## TiHf₂Se₆, vanadium dopant on a titanium site in a sheet, 1 of 4 replaced
DFT (PBEsol) results
E_vac − E_F: 5.42 eV

## WNb₂S₆ (C2/m), nanosheet, 1-layer slab
DFT (LDA) results
E_vac − E_F: 5.79 eV

## ZrMoN (P4/nmm), (100) surface, 8.0 Å film
SCAN+rVV10 results
E_vac − E_F: 3.41 eV

## (1 0 0) Cu₅Pd₇ surface (C2/m), 3.6 Å thick film
r²SCAN+SOC results
E_vac − E_F: 4.63 eV

## (11-20) Fe₅Ge surface (P-3m1), 8.0 Å thick film
vdW-DF-cx results
E_vac − E_F: 4.66 eV

## Ge3SiC4 (Cm), (010) surface, 16.3 Å film
DFT (LDA) results
E_vac − E_F: 4.97 eV

## (1 1 0) Fe₂CsSe₃ surface (Cmcm), 14.8 Å thick film
DFT (PBEsol) results
E_vac − E_F: 3.30 eV

## (10-10) SnHfS₂ surface (R-3m), 10.0 Å thick film
r²SCAN+SOC results
E_vac − E_F: 4.46 eV

## (0 0 1) PdAsS surface (P2₁3), 5.9 Å thick film
sX-LDA results
remark: doubtful: this k-mesh is coarse for a metal
E_vac − E_F: 5.46 eV

## PdNiAu6 (I4/mmm), (100) surface, 8.1 Å film
DFT (r2SCAN) results
E_vac − E_F: 5.15 eV

## Mg2HfZn3 (P4/mmm), (101) surface, 12.0 Å film
rev-vdW-DF2 results
E_vac − E_F: 4.15 eV

## (1 1 0) Zn₄Ni₅Cr surface (P4/mmm), 3.6 Å thick film
r²SCAN+rVV10 results
E_vac − E_F: 4.62 eV

## SnInPd₄Ca₂, thin (10-10)-oriented layer, around 8 Å in thickness
HSE12s results
E_vac − E_F: 3.38 eV

## (0 1 0) IrMgP surface (P2₁/c), 10.3 Å thick film
hybrid DFT (HSE06) results
E_vac − E_F: 4.49 eV

## Ti3MoC3N (R3m), (11-20) surface, 7.6 Å film
r²SCAN+SOC results
E_vac − E_F: 3.73 eV

## (10-10) ordered Ba₀.₅Sr₀.₅ surface (P-3m1), 11.0 Å thick film
DFT (LDA) results
E_vac − E_F: 2.51 eV

## Au2Ag7Ga2 (C2/m), (110) surface, 13.9 Å film
HISS results
E_vac − E_F: 4.28 eV

## AuTa₄, thin (001)-oriented layer, film thickness ~11 Å, {110}-oriented with respect to the parent cubic axes, V in place of the outermost Ta
DFT (PBEsol) results
E_vac − E_F: 4.42 eV

## (0 0 1) Ga₆Ir₄Y surface (I-42m), 4.6 Å thick film
HISS results
E_vac − E_F: 4.95 eV

## (1 0 1) Al₄Zn₄Mg₅ surface (I4/m), 7.6 Å thick film
DFT (PBEsol) results
E_vac − E_F: 3.92 eV

## BaAuO2 (P63/mmc), (11-20) surface, 8.4 Å film
DFT (PBEsol) results
E_vac − E_F: 4.57 eV

## (0 1 0) Ni₃CoFe surface (Cmcm), 17.3 Å thick film
DFT (PBEsol) results
E_vac − E_F: 4.82 eV

## (10-10) W₅Ta₄ surface (P-3m1), 15.7 Å thick film
r²SCAN+SOC results
E_vac − E_F: 4.15 eV

## Rh₂Cr, thin (001)-oriented layer, around 11 angstroms thick, outermost chromium swapped out for molybdenum
DFT (PBEsol) results
E_vac − E_F: 5.00 eV